Calculations on an S atom (bonded to 2 Si of the surface) of adsorbed atomic S on Si(100)-(2×1), with one H on each dimer atom (coverage 0.85 per nm²) with r²SCAN+rVV10 (remark: a bond of the surface opens) yield an adsorbate–surface S–Si bond length of 2.16 Å and a height h above the top non-H atom of the adsorbate-free slab of 1.4 Å.